{"formula": "CoIr2Si6", "sg": "P-3m1", "xc": "r2SCAN", "density of states within about 0.2 eV of the Fermi energy [states/eV per atom]": 0.314}
{"formula": "Nb2Al", "sg": "I4/mcm", "xc": "r2SCAN+rVV10", "density of states within about 0.2 eV of the Fermi energy [states/eV per atom]": 0.619}
{"formula": "InCuNi", "sg": "Imma", "xc": "TM", "density of states within about 0.2 eV of the Fermi energy [states/eV per atom]": 0.434}
{"formula": "W2Ge3", "sg": "I4/mmm", "xc": "HSE06", "density of states within about 0.2 eV of the Fermi energy [states/eV per atom]": 0.369}
{"formula": "AgLiAu6", "sg": "Cmmm", "xc": "MS-B86bl", "density of states within about 0.2 eV of the Fermi energy [states/eV per atom]": 0.277}
{"formula": "MoNb5", "sg": "Cmmm", "case": "-3.6% uniaxial strain along [010]", "xc": "r2SCAN+SOC", "density of states within about 0.2 eV of the Fermi energy [states/eV per atom]": 1.155}
{"formula": "Zr4AgGa", "sg": "I422", "case": "-2.4% uniaxial strain along [100], other dimensions held", "xc": "HISS", "density of states within about 0.2 eV of the Fermi energy [states/eV per atom]": 0.726}
{"formula": "Ni3RuLu2", "sg": "R-3m", "xc": "HSE06", "density of states within about 0.2 eV of the Fermi energy [states/eV per atom]": 0.691, "polycrystalline shear modulus in the Voigt-Reuss-Hill approximation [GPa]": 41.48, "VRH Young's modulus [GPa]": 113.6, "C11 [GPa]": 210.7, "C12 [GPa]": 116.7, "C13 [GPa]": 114.5}
{"formula": "Sn4Ni3", "sg": "C2/m", "xc": "r2SCAN", "density of states within about 0.2 eV of the Fermi energy [states/eV per atom]": 0.397}
{"formula": "NbMo2Sb", "sg": "P42/mmc", "xc": "SCAN", "density of states within about 0.2 eV of the Fermi energy [states/eV per atom]": 0.519}
{"formula": "Ni2B", "sg": "C2/m", "xc": "LDA", "density of states within about 0.2 eV of the Fermi energy [states/eV per atom]": 0.463}
{"formula": "Ti4InSiC2", "sg": "P-6m2", "xc": "vdW-DF-C09", "density of states within about 0.2 eV of the Fermi energy [states/eV per atom]": 0.402}